| compound | symmetry | case | method | remark | result |
|---|---|---|---|---|---|
| MgScRh | I4mm | - | PBEsol | - | lowest optical phonon at the zone centre (negative if imaginary) 176.4 cm⁻¹ |
| BiSbOSe2 | Cmc21 | - | SevenNet-l3i5 (machine-learned potential) | - | volume 24.0 Å³/atom |
| ZrRuI6 | P31m | - | rVV10 | - | computed smallest direct gap 0.999 eV |
| Al3P2Sb | I-4m2 | +2% biaxial strain in the (001) plane | SOGGA | - | computed smallest direct gap 0.984 eV |
| HfZrTi2N4 | Pmm2 | - | OFR2 | - | volume 10.6 Å³/atom |
| K5AuO2Se | P4/mmm | on the lattice of K5AuO2Te | MVS | - | computed smallest direct gap 1.895 eV |
| SrAl2SnSi | I4mm | - | HSE06 | doubtful: it relaxed to a cell whose proportions differ from the given one's by over 8% | lowest optical phonon at the zone centre (negative if imaginary) 82.55 cm⁻¹ |
| Y3SbBi2 | P-3m1 | - | HSE03+SOC | - | density of states within about 0.2 eV of the Fermi level 0.136 states/eV per atom |
| Hf2TaSe4Te2 | P3m1 | +0.5% uniaxial strain along [1-100] | v2-sregTM | - | density of states within about 0.2 eV of the Fermi level 0.374 states/eV per atom |
| HfZrV2Ge2 | I4mm | - | r²SCAN+SOC | - | volume 16.6 Å³/atom |
| MgTi2Pt2 | Immm | - | PBEsol | - | formation energy -0.65 eV/atom |
| Ga4AlPAs4 | R3m | -1.5% biaxial strain in the (0001) plane | HSE06 | - | strain normal to the (0001) plane 0.684 % |
| NbAg3 | P4/nmm | - | r²SCAN+SOC | - | density of states within about 0.2 eV of the Fermi level 0.546 states/eV per atom |
| Pt2NiZn | Cmmm | - | vdW-DF2 | - | volume 15.3 Å³/atom |
| BiIn2SbTe6 | Cm | - | optB88-vdW | doubtful: it includes the strain energy of another functional's geometry | formation energy -0.21 eV/atom |
| TiNbAl2 | P4/mmm | - | PBEsol | without LO-TO splitting | highest zone-center phonon frequency 327 cm-1 |